DFT results

Sn3SiGe4 in Cm, +0.5% biaxial strain in the (001) plane; PBE0 (remark: doubtful: the k-mesh, or the interpolation on it, may be too coarse); calculated band gap 0.47 eV